DFT results

With PET-MAD-S 1.6+D3(BJ) (machine-learned potential), we obtain for AlBNP (P-6m2) (remark: without LO-TO splitting) a highest Γ-point phonon frequency of 1052 cm⁻¹.
Calculations on Al4SbPAs2 (Pm, #6) with GFN1-xTB (tight binding) (remark: without LO-TO splitting) yield a highest Γ-point phonon frequency of 412 cm⁻¹.